DFT results

non-crystalline HfO2 carrying 6.7 fluorine atoms per nm² of surface, F atom (bonded to Mo; one of 3 alike) of intact adsorbed MoF6, coverage 0.84 per nm² / r²SCAN on r²SCAN+rVV10 geometries (remark: one small patch, and a learned potential made the glass; the surface is metastable, as it has a lower form; a bond of the surface opens) / Bader charge of F (ground state) -0.54 e / range of the initial-state F 1s shifts over the like atoms (highest less lowest) 0.19 eV
Si(100)-(2×1), with one F on each dimer atom, surface F atom (bonded to Hf of the adsorbate; 0.7 Å above the adsorbate-free surface's top heavy atom) beside reacted HfCp(NMe2)3 (split into C9H17FHfN2 (with F from the slab, with no bond to the surface) and C2H6N (on Si)), coverage 0.85 per nm² / r²SCAN on r²SCAN+rVV10 geometries (remark: other products may be lower) / Bader charge of F (ground state) -0.76 e / Bader charge of F (with the core hole, counting its charge) -0.01 e